bare (111)-oriented iridium surface, surface Ir atom (bonded to 9 Ir, and to Al of the adsorbate; level with the adsorbate-free surface's top heavy atom; one of 2 alike) beside the adsorbed product of the step AlCl3 → AlCl2* + Cl*, θ = 0.98 nm⁻² by r2SCAN on r2SCAN+rVV10 geometries (remark: the product may have lower forms) → net Bader charge of the iridium atom in the ground state -0.52 e, Bader atomic charge q(Ir) in the core-hole final state, hole charge counted -0.62 e